{"compound": "H₂ on Ru(0001) bearing a (2×2) quarter layer of O at hcp sites", "system": "non-dissociative adsorption, θ = 0.99 nm⁻²", "method": "RPBE", "remark": "partly dissociated, with a bond stretched by over 18%", "shortest interfacial H-Ru bond, adsorbate H to substrate Ru [Å]": 1.78}